Calculated properties

We ran r²SCAN on Li4SrP2 (R-3m) (calculated at 300 K) and found that its median mean free path of heat-carrying phonons is 23 nm, its median group velocity of heat-carrying phonons is 3.5 km s⁻¹ and its median relaxation time of heat-carrying phonons is 6.6 ps.

We ran r²SCAN on orthorhombic iron disilicide (calculated at 600 K) and found that its median mean free path of heat-carrying phonons is 22 nm, its median group velocity of heat-carrying phonons is 4.7 km s⁻¹ and its median relaxation time of heat-carrying phonons is 4.4 ps.

When BiFe(BO3)2 (R-3) (calculated at 600 K) is calculated with r²SCAN+U, the median mean free path of heat-carrying phonons is 9.5 nm, the median group velocity of heat-carrying phonons is 2.8 km s⁻¹ and the median relaxation time of heat-carrying phonons is 3.3 ps.

We ran r²SCAN on Nd3CuSiS7 (P6_3) (calculated at 600 K) and found that its median mean free path of heat-carrying phonons is 21 nm, its median group velocity of heat-carrying phonons is 2.6 km s⁻¹ and its median relaxation time of heat-carrying phonons is 8.3 ps.

We ran r²SCAN on BaMg2V2O8 (I4_1/acd) (calculated at 300 K) and found that its median mean free path of heat-carrying phonons is 19 nm, its median group velocity of heat-carrying phonons is 2.5 km s⁻¹ and its median relaxation time of heat-carrying phonons is 8.2 ps.

We ran r²SCAN on kyanite-type Al2GeO5 (calculated at 300 K) and found that its median mean free path of heat-carrying phonons is 130 nm, its median group velocity of heat-carrying phonons is 5.0 km s⁻¹ and its median relaxation time of heat-carrying phonons is 25 ps.

We ran r²SCAN on Ti2CN (P4/mmm) (calculated at 300 K) and found that its median mean free path of heat-carrying phonons is 72 nm, its median group velocity of heat-carrying phonons is 5.3 km s⁻¹ and its median relaxation time of heat-carrying phonons is 14 ps.

When arsenic dioxide (Pnma) (calculated at 300 K) is calculated with r²SCAN+rVV10, the median mean free path of heat-carrying phonons is 9.2 nm, the median group velocity of heat-carrying phonons is 2.2 km s⁻¹ and the median relaxation time of heat-carrying phonons is 4.3 ps.

When RhSbSe4 (C2/m) (calculated at 600 K) is calculated with r²SCAN+rVV10, the median mean free path of heat-carrying phonons is 37 nm, the median group velocity of heat-carrying phonons is 2.6 km s⁻¹ and the median relaxation time of heat-carrying phonons is 13 ps.

We ran r²SCAN+U on PbVO3 (P4mm) (calculated at 300 K) and found that its median mean free path of heat-carrying phonons is 84 nm, its median group velocity of heat-carrying phonons is 2.3 km s⁻¹ and its median relaxation time of heat-carrying phonons is 41 ps.

When CaIn2SnO6 (R3) (at 300 K) is calculated with r²SCAN, the median mean free path of heat-carrying phonons is 93 nm, the median group velocity of heat-carrying phonons is 3.1 km s⁻¹ and the median relaxation time of heat-carrying phonons is 23 ps.

We ran r²SCAN on wurtz-kesterite CZSiS (calculated at 300 K) and found that its median mean free path of heat-carrying phonons is 170 nm, its median group velocity of heat-carrying phonons is 2.8 km s⁻¹ and its median relaxation time of heat-carrying phonons is 51 ps.

We ran r²SCAN+U on VP2O7 (C2/c) (calculated at 600 K) and found that its median mean free path of heat-carrying phonons is 13 nm, its median group velocity of heat-carrying phonons is 3.2 km s⁻¹ and its median relaxation time of heat-carrying phonons is 4.1 ps.

We ran r²SCAN on BaNd2PtO5 (P4/mbm) (calculated at 300 K) and found that its median mean free path of heat-carrying phonons is 12 nm, its median group velocity of heat-carrying phonons is 2.3 km s⁻¹ and its median relaxation time of heat-carrying phonons is 5.3 ps.

We ran r²SCAN+U on Ca4Mn2O7 (Cmce) (calculated at 300 K) and found that its median mean free path of heat-carrying phonons is 24 nm, its median group velocity of heat-carrying phonons is 4.1 km s⁻¹ and its median relaxation time of heat-carrying phonons is 5.4 ps.

When Ca2LaNbO6 (R3) (calculated at 300 K) is calculated with r²SCAN, the median mean free path of heat-carrying phonons is 48 nm, the median group velocity of heat-carrying phonons is 3.1 km s⁻¹ and the median relaxation time of heat-carrying phonons is 11 ps.

We ran r²SCAN on Ir3Si4 (Pnma) (calculated at 600 K) and found that its median mean free path of heat-carrying phonons is 20 nm, its median group velocity of heat-carrying phonons is 2.4 km s⁻¹ and its median relaxation time of heat-carrying phonons is 8.3 ps.

When Cu2MoSe4 (P-42m) (calculated at 300 K) is calculated with r²SCAN+rVV10, the median mean free path of heat-carrying phonons is 46 nm, the median group velocity of heat-carrying phonons is 1.8 km s⁻¹ and the median relaxation time of heat-carrying phonons is 21 ps.

When SrPdWO6 (P312) (at 300 K) is calculated with r²SCAN, the median mean free path of heat-carrying phonons is 21 nm, the median group velocity of heat-carrying phonons is 2.4 km s⁻¹ and the median relaxation time of heat-carrying phonons is 8.4 ps.

We ran r²SCAN+U on La2FeAlO6 (R-3) (calculated at 300 K) and found that its median mean free path of heat-carrying phonons is 3.2 nm, its median group velocity of heat-carrying phonons is 2.6 km s⁻¹ and its median relaxation time of heat-carrying phonons is 1.8 ps.

When rock-salt MnO (Fm-3m) (at 300 K) is calculated with r²SCAN+U, the median mean free path of heat-carrying phonons is 60 nm, the median group velocity of heat-carrying phonons is 3.5 km s⁻¹ and the median relaxation time of heat-carrying phonons is 13 ps.

We ran r²SCAN+rVV10 on SrLaAsTe (R3m) (calculated at 300 K) and found that its median mean free path of heat-carrying phonons is 32 nm, its median group velocity of heat-carrying phonons is 1.8 km s⁻¹ and its median relaxation time of heat-carrying phonons is 17 ps.

When Ba2Mn2O5 (Pbam) (at 300 K) is calculated with r²SCAN+U, the median mean free path of heat-carrying phonons is 48 nm, the median group velocity of heat-carrying phonons is 3.1 km s⁻¹ and the median relaxation time of heat-carrying phonons is 13 ps.

When Mg14CoVO16 (P4/mmm) (calculated at 300 K) is calculated with r²SCAN+U, the median mean free path of heat-carrying phonons is 180 nm, the median group velocity of heat-carrying phonons is 5.9 km s⁻¹ and the median relaxation time of heat-carrying phonons is 32 ps.

When tetragonal praseodymium vanadate (I4_1/amd) (calculated at 300 K) is calculated with r²SCAN, the median mean free path of heat-carrying phonons is 46 nm, the median group velocity of heat-carrying phonons is 3.6 km s⁻¹ and the median relaxation time of heat-carrying phonons is 12 ps.

When MnPtSbO6 (C2/c) (calculated at 300 K) is calculated with r²SCAN+U, the median mean free path of heat-carrying phonons is 44 nm, the median group velocity of heat-carrying phonons is 2.9 km s⁻¹ and the median relaxation time of heat-carrying phonons is 15 ps.

When Y2BiO2 (I4/mmm) (at 600 K) is calculated with r²SCAN, the median mean free path of heat-carrying phonons is 2.0 nm, the median group velocity of heat-carrying phonons is 2.5 km s⁻¹ and the median relaxation time of heat-carrying phonons is 0.74 ps.

We ran r²SCAN on NiMnSe2 (P-3m1) (at 300 K) and found that its median mean free path of heat-carrying phonons is 7.6 nm, its median group velocity of heat-carrying phonons is 2.3 km s⁻¹ and its median relaxation time of heat-carrying phonons is 3.5 ps.

When BaY2PdO5 (P4/mbm) (calculated at 600 K) is calculated with r²SCAN, the median mean free path of heat-carrying phonons is 3.5 nm, the median group velocity of heat-carrying phonons is 2.7 km s⁻¹ and the median relaxation time of heat-carrying phonons is 1.6 ps.

We ran r²SCAN on AgMnCr4S8 (F-43m) (calculated at 300 K) and found that its median mean free path of heat-carrying phonons is 120 nm, its median group velocity of heat-carrying phonons is 2.5 km s⁻¹ and its median relaxation time of heat-carrying phonons is 46 ps.

When LiCaBi (Pnma) (calculated at 600 K) is calculated with r²SCAN+rVV10, the median mean free path of heat-carrying phonons is 21 nm, the median group velocity of heat-carrying phonons is 1.8 km s⁻¹ and the median relaxation time of heat-carrying phonons is 11 ps.

We ran r²SCAN on AgAl3As2Se2 (P-4m2) (at 300 K) and found that its median mean free path of heat-carrying phonons is 13 nm, its median group velocity of heat-carrying phonons is 1.9 km s⁻¹ and its median relaxation time of heat-carrying phonons is 6.6 ps.